r2SCAN meta-GGA run on amorphous InGaZnO4 generated with a cooling rate of 3 K/ps, O atom (bonded to 2 In, 1 Ga and 1 Zn; 3.19 Å from the defect) at interstitial H (charge -1; as a hydroxyl; nearest metals In at 2.3 Å, Ga at 2.5 Å, In at 2.5 Å, Ga at 2.8 Å and Zn at 3.0 Å) (remark: such values missed their lab check; a learned potential made the glass; metals trap two of the electrons, and in HSE06 such forms are almost never as stable as charge +1) finished: ¹⁷O quadrupole coupling C_Q (eQV_zz/h) = -2.02 MHz, electric-field-gradient (EFG) asymmetry η = 0.82